Calculated properties

Task: estimate the rev-vdW-DF2 result for the (11-20) Na2Li2SrP2 surface (space group R-3m, rhombohedral) (4.4 Å thin film).
Answer: electron affinity 2.64 eV